Simulation summary

trigonal VMgCaI$_6$ (P312), ε$_{biax}$ = +2% in the (0001) plane
functional: vdW-DF-cx
maximum local spin moment: 2.814 μ_B